Task: estimate the r2SCAN meta-GGA result for tetragonal PtTi (P4/nmm, #129).
Answer: density of states within about 0.2 eV of the Fermi level 1.026 states/eV per atom and mean Fermi velocity 3.418 10⁵ m/s

Q: What does WC give for B2 MnPd (biaxial ε$_∥$ = -1.2%, (001) plane) (remark: not the ground state)?
A: The orbital moment of the most magnetic element is 0.016 μB and the mean in-plane stress, positive in tension is 0.584 GPa.